Simulation summary

ZnReB4C16N16 (space group P-3m1) | r²SCAN+rVV10 | modulus of elasticity in shear: 9 GPa | elastic modulus: 24 GPa
Sr$_2$Pb(AsO$_4$)$_2$ (space group R$\bar{3}$m) | PBEsol | modulus of elasticity in shear: 40 GPa | elastic modulus: 104 GPa
Ti$_3$GeN$_2$ (space group P6$_3$/mmc) | PBEsol | modulus of elasticity in shear: 127 GPa | elastic modulus: 317 GPa
NiPt$_{15}$Si$_8$ (space group I$\bar{4}$m2) | r2SCAN | modulus of elasticity in shear: 71 GPa | elastic modulus: 193 GPa
Ca$_5$ZnO$_6$ (space group C2) | r²SCAN+rVV10 | modulus of elasticity in shear: 70 GPa | elastic modulus: 176 GPa
Rh2HfGa (space group I4/mmm) | r2SCAN | modulus of elasticity in shear: 84 GPa | elastic modulus: 223 GPa
TaNbW (space group Fmm2) | r2SCAN | modulus of elasticity in shear: 57 GPa | elastic modulus: 159 GPa [lab value: TaNbW (bcc, Im-3m): Young's modulus = 316.7 GPa (film, nanoindentation)]
Mo$_3$Cr$_{22}$Ni$_{50}$ (space group P1) | r2SCAN | modulus of elasticity in shear: 100 GPa | elastic modulus: 256 GPa
Li$_{18}$Ta$_{17}$ReO$_{36}$ (space group Cm) | r2SCAN | modulus of elasticity in shear: 112 GPa | elastic modulus: 276 GPa
YIrO$_4$ (space group P2/c) | r2SCAN | modulus of elasticity in shear: 45 GPa | elastic modulus: 122 GPa
Y$_4$N$_3$ (space group R$\bar{3}$m) | r2SCAN | modulus of elasticity in shear: 64 GPa | elastic modulus: 161 GPa
Rb$_3$LaSb$_2$O$_6$ (space group P$\bar{3}$m1) | r2SCAN | modulus of elasticity in shear: 23 GPa | elastic modulus: 56 GPa
Sc3TaN4 (space group Cmmm) | r2SCAN | modulus of elasticity in shear: 187 GPa | elastic modulus: 449 GPa
HfTaB$_4$ (space group P6/mmm) | r2SCAN | modulus of elasticity in shear: 235 GPa | elastic modulus: 553 GPa
Ti3B2 (space group P4/mbm) | PBEsol | modulus of elasticity in shear: 127 GPa | elastic modulus: 312 GPa
Ca$_2$Os$_3$B$_5$ (space group C2) | r2SCAN | modulus of elasticity in shear: 68 GPa | elastic modulus: 179 GPa